{"compound": "wurtzite GaN with Be on 8.33% of the cation sites and Ge on 8.33% of the cation sites", "system": "stress-free, one quasi-random Ga40Be4Ge4N48 cell, uniform polarization reversal through the layered hexagonal structure", "method": "GGA-PBEsol", "remark": "the same calculation in r2SCAN+rVV10 missed its lab check; real films switch at far lower fields", "forward intrinsic coercive field (maximum-slope estimate from the switching path) [MV/cm]": 34.6, "intrinsic coercive field from the maximum slope of the switching path, backward [MV/cm]": 34.3}
{"compound": "In2O3 (amorphous)", "system": "In atom (bonded to 6 O at 2.03 to 2.60 Å), quenched sample no. 5, free of defects", "method": "HSE06 on r²SCAN geometries", "remark": "such values missed their lab check, which had only other elements; a learned potential made the glass", "¹¹⁵In quadrupole coupling C_Q (eQV_zz/h) [MHz]": -365}
{"compound": "monoclinic HfO2", "space_group": "P21/c", "system": "Al on Hf's site next to Zr on Hf's site, charge 0, spin 1/2, about C1 symmetry, nucleus: O with 3 Hf at 2.02 to 2.16 Å, 2.93 Å from the atom with the most spin", "method": "r²SCAN on HSE06 geometries", "remark": "a lower, rearranged state exists; in a test radical the isotropic part was over 25% off the all-electron value", "isotropic ¹⁷O HFCC [MHz]": -5.43, "anisotropic ¹⁷O hyperfine coupling constant b (A∥ = a + 2b) [MHz]": -5.53}
{"compound": "amorphous In-Ga-Zn oxide (In:Ga:Zn = 4:1:1)", "system": "In atom (bonded to 5 O; 2.48 Å from the defect) at interstitial H (charge -1; as a hydroxyl; nearest metals In at 2.5 Å, In at 2.5 Å, Zn at 2.5 Å, In at 2.8 Å and In at 3.0 Å)", "method": "r²SCAN", "remark": "such values missed their lab check, which had only other elements; a learned potential made the glass; metals trap two of the electrons, and in HSE06 such forms are almost never as stable as charge +1; includes a lasting rearrangement of the glass; the sign means little, as η is near 1", "¹¹⁵In quadrupole coupling C_Q (eQV_zz/h) [MHz]": 209, "EFG tensor asymmetry": 0.96}
{"compound": "amorphous Ga-Zn-O with Ga:Zn = 1:5", "system": "O atom (bonded to 3 Zn; 3.91 Å from the defect) at interstitial H (charge -1; as a hydroxyl; nearest metals Zn at 2.4 Å, Zn at 2.5 Å, Zn at 2.5 Å, Zn at 2.8 Å and Zn at 3.1 Å)", "method": "LAK on r²SCAN geometries", "remark": "such values missed their lab check; a learned potential made the glass; it may ionize in a larger cell; metals trap two of the electrons, and in HSE06 such forms are almost never as stable as charge +1", "¹⁷O quadrupolar coupling constant C_Q [MHz]": 4.20}
{"compound": "(2×1)-reconstructed Si(100) surface with each dimer atom capped by one H", "system": "surface Si atom (bonded to 3 Si, and to Sb of the adsorbate; level with the adsorbate-free surface's top heavy atom) beside the adsorbed product of the step Si-H* + SbCl3 → Si-SbCl2* + HCl, coverage 0.85 × 10¹⁴ cm⁻²", "method": "PBEsol ΔSCF on r²SCAN+rVV10 geometries", "remark": "its lab check passed, but had no case like this; the product may have lower forms; less sure, as electrons probably drifted into a level that the hole pulls down", "Si 2p3/2 BE (vs. E_vac of the adsorbate-free surface, one-point calibration to experiment) [eV]": 104.26, "XPS chemical shift of Si 2p3/2 from the substrate component [eV]": 0.27}
{"compound": "OH-terminated α-cristobalite SiO2(101) with 4.9 single Si-OH groups per nm²", "system": "band of the O-H stretch of weakly hydrogen-bonded OH bonded to Si (2 modes per cell) at the reacting site before the step O-MoCl4* + BEt3 → O-MoEtCl3* + BEt2Cl (earlier: MoCl5 binds at O-H and loses Cl as HCl), 1.6 nm² surface cell", "method": "GGA-PBEsol", "mean bond distance of the stretching bonds [Å]": 0.984}
{"compound": "NNb", "space_group": "P-6m2", "system": "Zn_Nb, Δμ_i ≤ 0 and vacancy E_f ≥ 0 as the only bounds on the rich limits, no limits from other compounds", "method": "RPBE on r²SCAN geometries", "remark": "not checked against measurements", "solution energy of Zn under Nb-rich conditions, relative to bulk Zn [eV]": 3.86, "solution energy of Zn under N-rich conditions, relative to bulk Zn [eV]": 1.96}
{"compound": "cubic O3SrTi", "space_group": "Pm-3m", "system": "Sc_Sr", "method": "DD-RSH-CAM", "closest scandium–oxygen distance, charge state +1 [Å]": 2.02, "off-centre displacement of the Sc atom at charge +1 [Å]": 0.80, "closest scandium–oxygen distance, charge state 0 [Å]": 2.04, "off-centre displacement of the Sc atom at charge 0 [Å]": 0.81}
{"compound": "short-circuited W(110)/ZrO2(001)/W(110) capacitor with a polar Pca2_1 film", "system": "8 cation planes thick, bcc W strained to fit the film, abrupt single-domain model, polarization counted from cubic fluorite, polarized from bottom to top, with one O moved from the film's outermost layer into the electrode at the top interface, one per 80 Å², neutral cell, planes counted from the interface that the polarization points away from", "method": "r²SCAN+rVV10", "remark": "not checked against measurements", "plane-resolved DOS at E = E_F in cation plane no. 7 [per eV per cation]": 0.0079, "plane-resolved DOS at E = E_F in cation plane no. 8 [per eV per cation]": 0.15}
{"compound": "beta-N4Si3", "system": "Re_Si, charge +2, spin 1/2, about Cs symmetry, nucleus: N with 2 Si at 1.78 to 1.80 Å and 1 Re at 1.84 Å, 1.84 Å from the atom with the most spin, mean of 2 alike", "method": "PBEsol on HSE06 geometries", "isotropic part of the nitrogen-14 hyperfine tensor [MHz]": -2.95, "nitrogen-14 anisotropic hyperfine parameter (A∥ − a)/2 [MHz]": 1.71, "¹⁴N quadrupole coupling constant e²qQ/h [MHz]": 0.60, "spin-up minus spin-down electron count in the atom's Voronoi cell [electrons]": 0.031}
{"compound": "a-In–Ga–Zn–O with cation ratio In:Ga:Zn = 10:1:1", "system": "In atom (bonded to 6 O; 3.84 Å from the defect) at an O vacancy with one H 3.1 Å away (charge -1; as H on metal; the missing O was bonded to 4 In; the metals nearest to the vacant site are In at 1.7 Å, In at 1.9 Å, In at 2.2 Å, In at 3.1 Å and In at 3.7 Å)", "method": "LAK on r²SCAN geometries", "remark": "such values missed their lab check, which had only other elements; a learned potential made the glass; it may ionize in a larger cell; metals trap two of the electrons, and in HSE06 such forms are almost never as stable as charge +1", "¹¹⁵In quadrupole coupling C_Q (eQV_zz/h) [MHz]": -136}